First-principles data

Within DFT-r2SCAN, beta-LiAl (Fd-3m) is found to have a formation energy of -0.19 eV/atom. Experimentally, it has a formation enthalpy of -48.1 kJ/mol (298 K). Within DFT-r2SCAN, Th3Ge2 (P4/mbm) is found to have a Vzz(Ge) of 7.73 ×10²¹ V/m², a Ge quadrupolar asymmetry parameter ηQ of 0.06, an unsigned quadrupole coupling constant (QCC) of Ge of 36.6 MHz and a highest nuclear quadrupole resonance frequency of germanium of 6.10 MHz. Within DFT-r2SCAN, W2FeB2 (P4/mbm) is found to have a W 5d contribution to N(EF) in states per eV per W atom of 0.50, a Fe 3d contribution to N(EF) in states per eV per Fe atom of 0.54 and a B 2p contribution to N(EF) in states per eV per B atom of 0.080. Within DFT-r2SCAN, Ti6PtGa (Pm-3) is found to have a mean Ti Bader volume of 12.8 Å³, a mean Pt Bader volume of 27.9 Å³ and a mean Ga Bader volume of 23.0 Å³. Within r2SCAN+rVV10, C8H2Mn2O6 (R-3) is found to have a second-order elastic constant C11 of 32.6 GPa, a second-order elastic constant C12 of 29.4 GPa, a second-order elastic constant C13 of 13.4 GPa, a second-order elastic constant C33 of 30.6 GPa, a second-order elastic constant C44 of 15.4 GPa and a second-order elastic constant C14 of 3.1 GPa. Ti2AgAl3 (R-3m) was studied in DFT-r2SCAN, where its shear modulus equals 81.8 GPa, its Young's modulus equals 200 GPa, its Poisson's ratio ν equals 0.22, its volumetric mass density equals 4.85 g/cc, its bulk modulus equals 120 GPa and its Ranganathan–Ostoja-Starzewski anisotropy index equals 0.04. Ca2MgSnN (P4/mmm) was studied in DFT-r2SCAN, where its bulk elastic modulus equals 63 GPa. ZrNbAu2Ge4 (P4mm) was studied in DFT-r2SCAN, where its mean Zr Bader volume equals 14.4 Å³, its mean Nb Bader volume equals 15.3 Å³, its mean Au Bader volume equals 18.6 Å³ and its mean Ge Bader volume equals 18.5 Å³. Within DFT-r2SCAN, Y2MgHfO6 (P21/c) is found to have a formation energy of -3.66 eV/atom. Within DFT-r2SCAN, TaNbGe (Pnma) is found to have a closest Ta–Ge contact distance of 2.59 Å and a closest Nb–Ge contact distance of 2.68 Å. Within DFT-r2SCAN, Y2Pd3P (Fmmm) is found to have a mean Bader effective charge QB of Y of 1.82 e, a mean Bader effective charge QB of Pd of -0.92 e and a mean Bader effective charge QB of P of -0.88 e. Within DFT-r2SCAN, Zr6NiPb2 (P-62m) is found to have a L* of 75, an a* of 1, a CIELAB b* of 5 and a C*ab of 5. Within DFT-r2SCAN, ScAu6Si2 (P4/mmm) is found to have an interband imaginary permittivity ε″ at 0.5 eV of 101, an interband imaginary permittivity ε″ at 0.75 eV of 44, an interband imaginary permittivity ε″ at 1 eV of 36, an interband imaginary permittivity ε″ at 1.25 eV of 27, an interband imaginary permittivity ε″ at 1.5 eV of 21 and an interband imaginary permittivity ε″ at 2 eV of 16. ScVP (Pnma) was studied in DFT-r2SCAN, where its unsigned quadrupole coupling constant (QCC) of V equals 3.05 MHz, its highest nuclear quadrupole resonance frequency of vanadium equals 0.637 MHz, its Vzz(P) equals -0.85 ×10²¹ V/m² and its P quadrupolar asymmetry parameter ηQ equals 0.65. Within DFT-r2SCAN, LaZrCu2 (P4/mmm) is found to have a smallest copper–copper separation d_min of 2.76 Å, a closest Zr–Cu contact distance of 2.76 Å and a closest La–Cu contact distance of 3.24 Å. Within DFT-r2SCAN, Pd4Cu3Ga (I4/mmm) is found to have an optical absorption per unit volume of a small spherical particle in water between 400 and 700 nm of 20 μm²/μm³ and an optical absorption per unit volume of a small spherical particle in water between 700 and 1350 nm of 4.7 μm²/μm³.